* ScAlO3 (scandium aluminate) (P6_3/mmc): r2SCAN meta-GGA lattice mismatch strain on GaN(0001) (best symmetry-preserving match) 1.2 %, minimum coincidence cell area A_min on GaN(0001) for misfit up to 2% 9 Å², lattice mismatch strain with GaN(0001) for the best simple match that retains symmetry 1.2 %, lattice mismatch strain with the GaN(0001) substrate at the best simple match 1.2 %
* SiGe (18.75% Ge)/Si0.0625Ge0.90625Sn0.03125 heterojunction, strained to Si (001): HSE06 + SOC conduction-band offset (Si0.0625Ge0.90625Sn0.03125 minus Si0.8125Ge0.1875) 0.285 eV, valence-band offset (Si0.8125Ge0.1875 minus Si0.0625Ge0.90625Sn0.03125) -0.862 eV, calculated energy gap of Si0.8125Ge0.1875 0.980 eV, calculated energy gap of Si0.0625Ge0.90625Sn0.03125 0.403 eV
* In0.1875Ga0.8125As0.25Sb0.75/AlSb on GaSb(001): HSE06 + SOC conduction-band offset (AlSb minus In0.1875Ga0.8125As0.25Sb0.75) 0.785 eV, valence-band offset (In0.1875Ga0.8125As0.25Sb0.75 minus AlSb) 0.358 eV, calculated energy gap of In0.1875Ga0.8125As0.25Sb0.75 0.313 eV, calculated energy gap of AlSb 1.46 eV
* Na(100) on a BeO(10-10) substrate: r2SCAN+rVV10 minimum interfacial distance 2.34 angstrom, interface dipole barrier 0.212 eV
* Al(100) on a Mg3Sb2(0001) substrate, coincidence cell 2: r2SCAN+rVV10 minimum interfacial distance 2.77 angstrom, interface dipole barrier 0.810 eV
* CuGaSe2(110)/AlGaAs2(100) [zincblende (110)] interface: r2SCAN+rVV10 with HSE06 band edges valence-band offset (CuGaSe2 minus AlGaAs2) -0.143 eV, conduction-band offset (CuGaSe2 minus AlGaAs2) -0.529 eV
* Mn2FeB2 (I-4m2): r2SCAN meta-GGA lattice mismatch strain on MgO(001) (best symmetry-preserving match) 1.4 %, minimum coincidence cell area A_min on MgO(001) for misfit up to 2% 9 Å², lattice mismatch strain with MgO(001) for the best simple match that retains symmetry 1.4 %, lattice mismatch strain with the MgO(001) substrate at the best simple match 1.4 %
* Y3Si5–ZnSe(001) interface: r2SCAN with HSE06 band edges (remark: this method failed a lab check: a barrier's change between two contacts on one III–V crystal; this method failed a lab check: a barrier's change between two nitrides or other such compounds on Si or Ge) Schottky barrier Φn 0.692 eV, Schottky barrier Φp 1.60 eV
* Hf6CoGeSb (P-6): r2SCAN meta-GGA (remark: the crystal is unstable) exothermicity of the reaction with Mg(s) 0.44 eV per Mg atom
* 2D heterostructure WTeS/PtSeTe: r2SCAN+rVV10 binding energy per unit area 16.3 meV/Å^2, interlayer distance 3.52 angstrom, interfacial dipole step ΔV 0.157 eV
* Cr2O3(01-12)/rhombohedral Ga2O3(01-12) interface, coincidence cell 2: r2SCAN+rVV10 with HSE06 band edges valence-band offset (Cr2O3 minus Ga2O3) 0.782 eV, conduction-band offset (Cr2O3 minus Ga2O3) 0.692 eV
* Hf4Os3Zn (P4/mmm): r2SCAN meta-GGA volume 17.2 A^3/atom